DFT results

## CrFeNi₄S₈ in No. 216
AM05 results
remark: doubtful: it includes the strain energy of another functional's geometry
E_mix (ref. FeNi₂S₄ and CrNi₂S₄, both Fd3̄m): 7.250 meV atom⁻¹